Calculated properties

MoSeTe [Pm] by optB88-vdW => harmonic mean of the directional hole effective masses 1.248 m₀
potassium hexafluoroiodate(V) (KIF$_6$) [R$\bar{3}$] by r2SCAN meta-GGA => harmonic mean of the directional hole effective masses 4.179 m₀
CuAuIn2Te4 [I-4] by HSE06 hybrid DFT => harmonic mean of the directional hole effective masses 0.123 m₀, energy of mixing ΔE$_{mix}$ (reference states: AuInTe$_2$ and CuInTe$_2$, both in space group I$\bar{4}$2d) -0.552 meV atom⁻¹
Mg$_2$SrP$_2$O$_8$ [P$\bar{3}$] by mBJ (remark: doubtful) => harmonic mean of the directional hole effective masses 6.206 m₀
Pd$_2$RbCs$_3$Te$_3$Se [P1] by GGA-PBEsol => harmonic mean of the directional hole effective masses 0.770 m₀, highest Γ-point phonon frequency of the simulation cell 209.4 1/cm, energy of mixing ΔE$_{mix}$ (reference states: Cs$_3$RbPd$_2$Te$_4$ and Cs$_3$RbPd$_2$Se$_4$, both in space group C2) 7.666 meV atom⁻¹
ZnSc$_2$O$_4$ [R3m] by AM05 => harmonic mean of the directional hole effective masses 1.093 m₀
InCd$_2$AgSe$_2$S$_2$ [Fmm2] by rMS-RPBEl => harmonic mean of the directional hole effective masses 0.328 m₀
CdZn$_3$SSe$_2$Te [P1] by r2SCAN meta-GGA => harmonic mean of the directional hole effective masses 0.290 m₀, shear modulus (VRH average) 24.99 GPa, E$_{Hill}$ 65.77 GPa, highest Γ-point phonon frequency of the simulation cell 287.6 1/cm, energy of mixing ΔE$_{mix}$ (reference states: Zn$_4$SSe$_2$Te and Cd$_4$SSe$_2$Te, both in space group I$\bar{4}$) 7.358 meV atom⁻¹, Poisson's ratio (Hill) 0.316
CsVCl6 [R-3] by BEEF-vdW (remark: doubtful) => harmonic mean of the directional hole effective masses 4.513 m₀
Lu$_4$Sr$_3$O$_9$ [R32] by GGA-PBEsol => harmonic mean of the directional hole effective masses 0.965 m₀, shear modulus (VRH average) 55.92 GPa, E$_{Hill}$ 145.9 GPa, c$_{11}$ 216.1 GPa, c$_{12}$ 101.2 GPa
Zn₄SSeTe₂ [R3m] by TASK => harmonic mean of the directional hole effective masses 0.330 m₀
ScLuS$_2$BrCl [Pmm2] by r2SCAN+D3(BJ) (remark: doubtful) => harmonic mean of the directional hole effective masses 0.651 m₀
Mg2YNbO6 [R3] by r2SCAN+D3(BJ) (remark: doubtful) => harmonic mean of the directional hole effective masses 3.925 m₀
AgAlTe2 [P-4m2] by GGA-PBEsol => harmonic mean of the directional hole effective masses 0.198 m₀, shear modulus (VRH average) 16.44 GPa, E$_{Hill}$ 44.48 GPa, c$_{11}$ 77.58 GPa, c$_{12}$ 29.35 GPa
MnCd3Te4 [P-43m] by GGA-PBEsol (remark: not the ground state) => harmonic mean of the directional hole effective masses 0.137 m₀, shear modulus (VRH average) 13.26 GPa, E$_{Hill}$ 36.00 GPa, highest Γ-point phonon frequency of the simulation cell 189.2 1/cm, largest atomic spin magnetic moment 4.285 μ_B, energy of mixing ΔE$_{mix}$ (reference states: CdTe and MnTe, both in space group F$\bar{4}$3m) -16.91 meV atom⁻¹
ordered Sc$_{0.5}$In$_{0.5}$N [P4/nmm] by r2SCAN meta-GGA => harmonic mean of the directional hole effective masses 0.506 m₀
Ba$_3$OTe$_2$ [P$\bar{3}$m1] by OFR2 => harmonic mean of the directional hole effective masses 0.472 m₀
ordered WTe$_{0.25}$Se$_{1.75}$ [Cm] by optB88-vdW => harmonic mean of the directional hole effective masses 0.929 m₀
ZnCs₄Sb₂ [No. 166] by GGA-PBEsol => harmonic mean of the directional hole effective masses 1.095 m₀, shear modulus (VRH average) 4.64 GPa, E$_{Hill}$ 12.22 GPa, c$_{11}$ 18.25 GPa, c$_{12}$ 7.65 GPa
AgAl3Bi2Te2 [P-4m2] by r2SCAN meta-GGA => harmonic mean of the directional hole effective masses 0.119 m₀
Al$_2$Au$_2$S$_3$Se [C2] by r2SCAN meta-GGA => harmonic mean of the directional hole effective masses 0.724 m₀
Cu$_2$Rb$_2$OSe [Amm2] by r2SCAN meta-GGA (remark: doubtful) => harmonic mean of the directional hole effective masses 0.621 m₀
CaSrNI [P$\bar{3}$m1] by r2SCAN meta-GGA (remark: doubtful) => harmonic mean of the directional hole effective masses 4.441 m₀
VAgF$_6$ [C2/m] by r2SCAN meta-GGA (remark: doubtful) => harmonic mean of the directional hole effective masses 1.776 m₀
PtMgBaO$_3$ [C2/m] by r2SCAN meta-GGA (remark: doubtful) => harmonic mean of the directional hole effective masses 3.289 m₀
Zr$_2$Na$_2$RbCsO$_6$ [Amm2] by HSE06 hybrid DFT (remark: doubtful) => harmonic mean of the directional hole effective masses 1.770 m₀
K2NaLiS2 [P-4m2] by GGA-PBEsol (remark: doubtful) => harmonic mean of the directional hole effective masses 1.303 m₀
RbK2I3 [P-3m1] by optB88-vdW => harmonic mean of the directional hole effective masses 1.030 m₀
BiCa$_2$Br [R$\bar{3}$m] by optB88-vdW => harmonic mean of the directional hole effective masses 0.320 m₀, shear modulus (VRH average) 14.87 GPa, E$_{Hill}$ 37.76 GPa, c$_{11}$ 52.65 GPa, c$_{12}$ 19.94 GPa
MgCdZnS3 [Cm] by r2SCAN+D3(BJ)-ATM => harmonic mean of the directional hole effective masses 0.537 m₀
half-Heusler TiIrAs [F-43m] by r2SCAN meta-GGA => harmonic mean of the directional hole effective masses 0.399 m₀
H2InF5 [P1] by rVV10 (remark: doubtful) => harmonic mean of the directional hole effective masses 7.662 m₀